{"formula": "P1 Ta1 Zr1", "sg": "P6̄2m", "xc": "MACE-MPA-0 (machine-learned potential)", "cell volume per atom [Å3/atom]": 16.8}